Simulation summary

compound; space group; functional; result
LaAuSb₂; No. 129; r2SCAN+rVV10; "nearest neighbours (Au–Sb) 2.84 Å; nearest neighbours (Sb–Sb) 3.14 Å; nearest neighbours (La–Sb) 3.27 Å"
Fe₂PdPt; No. 65; r2SCAN meta-GGA; "nearest neighbours (Fe–Pd) 2.68 Å; nearest neighbours (Fe–Pt) 2.68 Å"
Hf₄Co₂In₄Sn; No. 10; r2SCAN meta-GGA; "nearest neighbours (Hf–Co) 2.61 Å; nearest neighbours (Co–In) 2.77 Å; nearest neighbours (In–Sn) 3.00 Å"
C7H11ClCuN2O; P-1; r2SCAN+rVV10; "nearest neighbours (H–C) 1.08 Å; nearest neighbours (N–C) 1.34 Å; nearest neighbours (C–O) 1.41 Å; nearest neighbours (Cu–O) 1.91 Å; nearest neighbours (Cu–Cl) 2.21 Å"
Hf₆PdCu; No. 139; r2SCAN meta-GGA; "nearest neighbours (Hf–Cu) 2.86 Å; nearest neighbours (Hf–Pd) 2.86 Å; nearest neighbours (Hf–Hf) 3.10 Å"
Ag3TaS4; P-43m; r2SCAN+rVV10; "nearest neighbours (Ta–S) 2.33 Å; nearest neighbours (Ag–S) 2.53 Å"
Pu₂BrF₄; No. 166; r2SCAN+U; "nearest neighbours (Pu–F) 2.41 Å; nearest neighbours (Br–F) 3.28 Å"
Tl₂Zn₃Cl₈; No. 12; r2SCAN+rVV10; "nearest neighbours (Zn–Cl) 2.22 Å; nearest neighbours (Tl–Cl) 3.09 Å"
Mg₂Pd₅SnSi₂; No. 127; r2SCAN meta-GGA; "nearest neighbours (Pd–Si) 2.41 Å; nearest neighbours (Mg–Si) 2.77 Å; nearest neighbours (Pd–Sn) 2.78 Å"
La₆CoCu₂; No. 14; r2SCAN meta-GGA; "nearest neighbours (La–Co) 2.66 Å; nearest neighbours (La–Cu) 2.97 Å"
Na3PaNp2Te6; C2/m; r2SCAN+rVV10; "nearest neighbours (Pa–Te) 3.13 Å; nearest neighbours (Np–Te) 3.16 Å; nearest neighbours (Na–Te) 3.20 Å"
Ti₃VGa₂N₂; No. 156; r2SCAN meta-GGA; "nearest neighbours (V–N) 2.04 Å; nearest neighbours (Ti–N) 2.06 Å; nearest neighbours (V–Ga) 2.70 Å; nearest neighbours (Ti–Ga) 2.77 Å"
CaNiSn₂; No. 11; r2SCAN meta-GGA; "nearest neighbours (Ni–Sn) 2.47 Å; nearest neighbours (Ca–Sn) 3.36 Å"
Mg₄Rh₂Cu; No. 166; r2SCAN meta-GGA; "nearest neighbours (Mg–Rh) 2.58 Å; nearest neighbours (Mg–Cu) 2.70 Å"
Nd₆RuBr₁₀; No. 2; r2SCAN+rVV10; "nearest neighbours (Nd–Ru) 2.71 Å; nearest neighbours (Nd–Br) 2.88 Å"
Ni5Si; P-62m; r2SCAN meta-GGA; "nearest neighbours (Ni–Ni) 2.44 Å; nearest neighbours (Ni–Si) 2.45 Å"